Simulation summary

Calculations on gaseous MoSCl3 (name: trichlorosulfidomolybdenum) with CCSD(T)//ωB97X-D3(BJ) (remark: not checked against measurements) yield an IE_v of 8.29 eV, an adiabatic ionization energy (AIE) of 8.16 eV, a VEA of 2.65 eV, an EA_ad of 3.08 eV and a vertical detachment energy of the anion of 3.24 eV.
With r2SCAN, we obtain for a platinum dopant on an indium site in ZnInGaO4 (indium gallium zinc oxide) [R3m] (ordered model, charge +1) a distance of the platinum atom from its nominal lattice position of 0.01 Å.
Calculations on the gas-phase ion-pair formation e⁻ + ScFCl2 → ScCl2⁺ + F⁻ + e⁻ with B2GP-PLYP-D3(BJ)//ωB97X-D3(BJ) (remark: not checked against measurements) yield a thermodynamic threshold energy at 0 K of 10.54 eV.
With harmonic transition-state theory on r2SCAN+rVV10//rev-vdW-DF2, we obtain for the reaction of adsorbed N,N'-dimethylacetamidinate with adsorbed H2O to give adsorbed N,N'-dimethylacetamidine and adsorbed OH on Ir(111) (HMe-amd: N,N'-dimethylacetamidine, Me-amd: N,N'-dimethylacetamidinate) (remark: the same calculation in rev-vdW-DF2 missed its lab check on barriers) a log10 of the forward rate constant in s⁻¹ at 200 °C, per site at unit coverages of 6.5, a log10 of the forward rate constant in s⁻¹ at 300 °C, per site at unit coverages of 7.1 and a log10 of the forward rate constant in s⁻¹ at 400 °C, per site at unit coverages of 7.6.
Calculations on an inhibitor layer of acetic acid (bound by AcOH + OH* → C2H3O2* + H2O) on w-CoO(0001) with a bridging OH density of 5.7 × 10¹⁴ cm⁻² (Co native oxide model) (1.40 nm² cell, 0.7 molecules per nm²) with r2SCAN+rVV10 yield a van der Waals surface coverage of 0.12, a maximum opening diameter of 10.3 Å and a mean vertical distance from the surface to the molecules' topmost atoms of 3.0 Å.
Calculations on an interstitial tantalum atom in Si (silicon) (in its lowest form at each charge) with r2SCAN yield a one third of the trace of the isotropic elastic dipole tensor, Tr(P)/3, in the -1 charge state with the Fermi energy at the valence-band edge (positive if the defect expands the lattice) of 2.2 eV.
With r2SCAN on r2SCAN+rVV10 geometries, we obtain for a surface Mo atom (bonded to O and 10 Mo, and to O of the adsorbate; 1.1 Å below the adsorbate-free surface's top heavy atom) beside the adsorbed product of the step MeOH → OMe* + H* (MeOH dissociates at a bond to H) on Mo(110)-(2×1)-O (θ = 1/2, 3-fold hollow sites) (coverage 0.89 per nm²) (remark: the product may have lower forms) a Bader atomic charge q(Mo) in the electronic ground state of 0.62 e and a Bader atomic charge q(Mo) in the core-hole final state, hole charge counted of 0.17 e.
With r2SCAN+rVV10, we obtain for vacancy-compensated Ni-doped ZrO2 (monoclinic, P21/c) with 3.12% Ni on cation sites and 1.56% vacancies on O sites (stress-free, one quasi-random Zr31NiO63 cell) a Q_Bader(Ni), mean of 1.31 e, a Q_Bader(Zr), mean of 2.68 e and a Q_Bader(O), mean of -1.34 e.